Pca2_1 Hf0.5Zr0.5O2(111) ferroelectric capacitor with Pt(111) electrodes under short-circuit boundary conditions, 6 cation planes thick, ordered alloy, fcc Pt strained to fit the film, abrupt single-domain model, polarization counted from cubic fluorite, with 1/2 O added and 1/2 H added for each outermost cation at its top interface, polarized away from the top interface | PBEsol with a finer k-mesh on r²SCAN+rVV10 geometries (remark: not checked against measurements; an electrode reconstructed; an electrode reconstructed in the reference capacitor; includes any change in the interface's reconstruction) | energy change from the stoichiometric interface (relative to O2 and H2 at 0 K, uncorrected) -2.07 eV per OH added